First-principles data

## monoclinic Rb3Bi2(PO4)3 (C2/c)
r2SCAN with spin-orbit coupling results
r2SCAN+SOC band gap: 3.55 eV

## tetragonal HgZnSi2As4 (I-4)
r2SCAN with spin-orbit coupling results
r2SCAN+SOC band gap: 0.95 eV

## InGa3Sb3As (Pmn21)
r2SCAN with spin-orbit coupling results
r2SCAN+SOC band gap: 0.08 eV

## trigonal CaPb2MgTe2O12 (P-3)
r2SCAN with spin-orbit coupling results
r2SCAN+SOC band gap: 2.07 eV

## monoclinic BaAl2Te4 (P2/m)
r2SCAN with spin-orbit coupling results
r2SCAN+SOC band gap: 1.82 eV

## monoclinic Zn4GaAlAs2Se4 (C2)
r2SCAN with spin-orbit coupling results
r2SCAN+SOC band gap: 1.68 eV

## tetragonal Cs8Li5Cu3Te8 (P-4m2)
r2SCAN with spin-orbit coupling results
r2SCAN+SOC band gap: 1.32 eV